Simulation summary

AlCdON (Pmc2$_1$) by perturbation theory (r2SCAN) => high-frequency dielectric constant ε$_∞$ used in the AMSET calculation 4.7